Calculated properties

[PBEsol] ordered W0.5Mo0.5Si2 (space group P21/m, #11), substitutional Ge on the Si site (next to 2 Mo, 5 Si and 3 W), on 1 of 16 sublattice sites: unit-cell parameter a = 4.529 Å, cell length b = 4.534 Å, c = 7.850 Å, ⟨dNN⟩ (dopant site, 10-fold coordination) = 2.640 Å, change in average atomic volume = 0.726 %
[PBE] Zr4CuHg (space group P4/mmm, #123): unit-cell parameter a = 3.205 Å, c = 12.25 Å, mass density = 8.306 g/cc, average nearest-neighbour interatomic distance = 3.001 Å, minimum nearest-neighbour distance = 2.854 Å